Formula  Symmetry  Case  Method  Electron affinity [eV]
CoC8O4F4·4H2O(011) surface  #2  F termination above H, from the bulk band edges  HSE06  2.96